DFT results

compound  system  functional  remark  Zn 1s binding energy shift without final-state effects, relative to the Zn average in the defect-free film [eV]  initial-state Zn 1s core-level binding energy shift relative to the same atom in the defect-free structure [eV]
amorphous InGaZnO4  Zn atom (neighbours O at 1.94, 1.95 and 2.02 Å; H at 1.66 Å; nearest metal Zn at 2.93 Å; 1.66 Å from the defect) at an O vacancy holding two H (charge 0; as two H on metals; the missing O was bonded to 3 In and 1 Zn; nearest metals In at 2.1 Å, In at 2.3 Å, Zn at 2.3 Å, In at 2.4 Å and Zn at 2.9 Å)  DFT (r2SCAN)  not checked against measurements; a learned potential made the glass; includes a lasting rearrangement of the glass; with the core hole its sign may differ  0.56  0.55
non-crystalline In–Ga–Zn oxide with [In]:[Ga]:[Zn] = 1:3:6  Zn atom (bonded to 5 O; to 6 O without the defect; 3.47 Å from the defect) at an O vacancy holding one H (charge +1; as H on metal; the missing O was bonded to 2 In, 1 Ga and 1 Zn; nearest metals In at 1.8 Å, Zn at 2.2 Å, Ga at 2.2 Å, In at 2.5 Å and Zn at 3.4 Å)  DFT (r2SCAN)  not checked against measurements; a learned potential made the glass; includes a lasting rearrangement of the glass; without the cell's charged background, about 0.2 eV higher per unit of positive charge; with the core hole its sign may differ  0.05  0.27
amorphous In-Ga-Zn oxide (In:Ga:Zn = 1:1:2)  Zn atom (bonded to 3 O; 3.41 Å from the defect) at interstitial H (charge -1; as H on metal; nearest metals Ga at 1.7 Å, In at 1.9 Å, Zn at 2.7 Å, In at 3.1 Å and Zn at 3.2 Å)  DFT (r2SCAN)  not checked against measurements; a learned potential made the glass; usually not the lowest form at this charge; without the cell's charged background, about 0.2 eV higher per unit of positive charge; with the core hole its sign may differ  0.41  0.05
amorphous In-Zn mixed oxide with a molar In-to-Zn ratio of 1:3  Zn atom (bonded to 4 O; 3.74 Å from the defect) at interstitial H (charge -1; as H on metal; nearest metals Zn at 1.6 Å, Zn at 1.7 Å, In at 2.7 Å, Zn at 2.7 Å and In at 2.8 Å)  DFT (r2SCAN)  not checked against measurements; a learned potential made the glass; usually not the lowest form at this charge; without the cell's charged background, about 0.2 eV higher per unit of positive charge; with the core hole its sign may differ  -0.22  0.04
amorphous Ga-Zn mixed oxide with a molar Ga-to-Zn ratio of 1:2  Zn atom (with a share of the trapped electrons; neighbours O at 1.96 and 2.01 Å; nearest metal Zn at 2.45 Å; 1.54 Å from the defect) at an O vacancy holding one H (charge -1; as H on metal; the missing O was bonded to 1 Ga and 3 Zn; nearest metals Zn at 1.5 Å, Zn at 1.6 Å, Zn at 1.8 Å, Zn at 2.0 Å and Zn at 3.3 Å)  DFT (r2SCAN)  not checked against measurements; a learned potential made the glass; metals trap two of the electrons, and in HSE06 such forms are almost never as stable as charge +1; without the cell's charged background, about 0.2 eV higher per unit of positive charge; with the core hole its sign may differ  1.30  1.04
non-crystalline In–Ga–Zn oxide with [In]:[Ga]:[Zn] = 2:1:2  Zn atom (bonded to 5 O; 3.92 Å from the defect) at an O vacancy holding two H (charge +2; as one H on metal and a hydroxyl; the missing O was bonded to 2 In and 2 Zn; nearest metals In at 2.2 Å, In at 2.6 Å, Zn at 2.7 Å, Zn at 3.0 Å and In at 3.8 Å)  DFT (r2SCAN)  not checked against measurements; a learned potential made the glass; the structure isn't a minimum in HSE06; without the cell's charged background, about 0.2 eV higher per unit of positive charge; with the core hole its sign may differ  0.19  -0.06